Computed values

With rev-vdW-DF2, we obtain for CO on Al/Co-terminated CoAl(110) with 6.6 preadsorbed Al(CH3) per nm² (0.91 nm² cell) a shortest C-Co distance (adsorbate C, surface Co) of 1.72 Å and a d(C–O) in the adsorbate of 1.17 Å.
With rev-vdW-DF2, we obtain for Co(acac)3 adsorbed on Co/Si-terminated CoSi(100) precovered with 1.9 N(CH3)2 per nm² (1.56 nm² cell, acac: acetylacetonate) a shortest C-Co distance (adsorbate C, surface Co) of 2.06 Å, a shortest O-Si distance (adsorbate O, surface Si) of 1.79 Å, a shortest O-Co distance (adsorbate O, surface Co) of 2.04 Å, a longest carbon-carbon bond length in the adsorbate of 1.51 Å, a longest intra-adsorbate Co-O bond length of 1.93 Å and a longest intra-adsorbate C-O bond length of 1.43 Å.